Nb diffusion by exchange with a vacancy in hexagonal pentatitanium trisilicide (Ti₅Si₃) (space group P6₃/mcm, no. 193) (on Ti's site, paired with a vacancy of Ti, rich limits set by the pure elements or spontaneous vacancies, ignoring other compounds) was studied in PBEsol on r2SCAN geometries (remark: the same calculation in r2SCAN missed its lab check; diffusion in real samples may be far faster), where its activation energy of diffusion with equilibrium vacancies, Ti-rich equals 6.05 eV and its activation energy of diffusion with equilibrium vacancies, Si-rich equals 4.71 eV. Ir_In in c-indium sesquioxide (charge +3, spin 3/2, on the In site with 6 O at a mean 2.18 Å, about S6 symmetry, nucleus: In with 6 O at 2.16 to 2.24 Å, 5.08 Å from the atom with the most spin, mean of 6 alike) was studied in r2SCAN on HSE06 geometries, where its NQCC of ¹¹⁵In equals 149 MHz and its Voronoi spin population of the atom equals 0.000 electrons. C_Si-N_C in 3C-silicon carbide (space group F4̄3m, no. 216) (3C polytype, charge 0, spin 1/2, about C3v symmetry, nucleus: C with 4 Si at 1.88 to 1.89 Å, 4.39 Å from the atom with the most spin, mean of 3 alike) was studied in DD-PBE0 on HSE06 geometries, where its A_iso(¹³C) equals 27.5 MHz, its dipolar ¹³C hyperfine coupling constant T (A∥ = a_iso + 2T) equals 0.85 MHz and its Voronoi spin population of the atom equals 0.012 electrons. TiO2 (space group I41/amd) (anatase structure, in tension along [110], other stresses relaxed) was studied in DFT (r2SCAN) (remark: past the first instability in r2SCAN), where its elastic strain energy per atom under a tensile strain of 37.5% equals 678.0 meV/atom, its elastic strain energy per atom under a tensile strain of 40% equals 747.8 meV/atom, its elastic strain energy per atom under a tensile strain of 42.5% equals 817.7 meV/atom, its elastic strain energy per atom under a tensile strain of 45% equals 887.3 meV/atom, its elastic strain energy per atom under a tensile strain of 47.5% equals 956.3 meV/atom and its elastic strain energy per atom under a tensile strain of 50% equals 1024.3 meV/atom.